First-principles data

We ran HISS on near-interface O vacancy in Al₂O₃/Ge(001) (lower Ge(001) face, interface 2 with a-Al₂O₃, site 6.0 Å into the Al₂O₃, bonded to 3 Al) (remark: one site in one model; shallow levels aren't counted; includes a wider rearrangement of the stack; a lower structure may be missing) and found that its equilibrium charge state for any Fermi level position in the Ge gap is 2 e. We ran collision-limit rate theory on CCSD(T)//ωB97X-D3(BJ) on the gas-phase protolysis Ti(NH2)3Cl + NH3 → Ti(NH2)4 + HCl (remark: the same calculation in ωB97M-V missed its lab check on rates; no saddle was found, and the real rate may be far lower) and found that its log10 of an upper limit on the rate constant (cm³ molecule⁻¹ s⁻¹) at 100 °C in the high-pressure limit is -23.1, its log10 of an upper limit on the rate constant (cm³ molecule⁻¹ s⁻¹) at 200 °C in the high-pressure limit is -20.0, its log10 of an upper limit on the rate constant (cm³ molecule⁻¹ s⁻¹) at 300 °C in the high-pressure limit is -18.0 and its log10 of an upper limit on the rate constant (cm³ molecule⁻¹ s⁻¹) at 400 °C in the high-pressure limit is -16.6. When a Fᵢ center in ordered inverse spinel dizinc stannate (P4₁22) is calculated with r2SCAN with HSE06 band edges (remark: a lower state may be missing), the lowest value of q among the stable charge states is -1 e. When Hᵢ-O_P in gallium(III) phosphide (charge +1, spin 1/2, about Cs symmetry, nucleus: H with 1 O at 0.99 Å, part of the defect, 2.19 Å from the atom with the most spin) is calculated with DD-PBE0 on HSE06 geometries (remark: this charge is never the stable one), the ¹H Fermi contact coupling is -7.35 MHz, the T(¹H) (A∥ = A_iso + 2T) is 20.9 MHz and the spin-up minus spin-down electron count in the atom's Voronoi cell is 0.235 electrons. When Ruddlesden-Popper-type Ba₄Ti₃O₁₀ (stress-free, space group Fmm2, the ideal Ruddlesden-Popper cell's axes a ≤ b) is calculated with DFT-LDA (remark: not checked against measurements), the mean bridging-anion bond angle between neighbouring octahedra is 176.4 °. We ran HSE06 hybrid DFT on Vac_Ga-S_O in β-gallia (C2/m) (lowest-energy structure taken separately for each charge) (remark: not checked against measurements) and found that its trace of the relaxation volume tensor for q = -3, EF at the VBM is 8.3 Å3, its trace of the relaxation volume tensor for q = -3, EF at the CBM is -13.9 Å3, its slope of defect formation energy vs. (001) biaxial tensile strain, charge state -3, Fermi level at VBM is 54 meV/% and its formation energy change per unit tensile strain under [100] uniaxial stress, q = -3, EF at the valence band maximum is -55 meV/%. We ran HISS on an O vacancy near the interface of Al2O3 on In-terminated InAs(001) (4.5 Å into the amorphous Al2O3 from interface 2, the lower cation-terminated (001) face of InAs against Al2O3, at a site bonded to 3 Al) (remark: one site in one model; includes a wider rearrangement of the stack; a nearby site is lower; a lower state of another sort isn't counted; a lower structure may be missing; the same calculation in HSE06 missed its lab check) and found that its effective correlation energy U for defect charge q = +1 is -2.59 eV. We ran r2SCAN+rVV10 on the reaction O-SiMe(NMe2)2* + H2O → O-SiMe(NMe2)(OH)* + HNMe2 (co-reactant's ligand exchange; following O-H* + SiMe(NMe2)3 → O-SiMe(NMe2)2* + HNMe2; the grafted Si is bonded to one O of the surface) on low-cristobalite SiO₂(101) carrying 4.9 single (Q³) SiOH groups per 100 Å² (cell area 1.63 nm²) (remark: not checked against measurements) and found that its adsorption energy E_ads of the reactant (negative = exothermic) is -0.77 eV, its energy of reaction ΔEr (reactants and products both separated) is -0.20 eV and its ΔE_rxn (separated reactants → separated products, best site found) is -0.63 eV.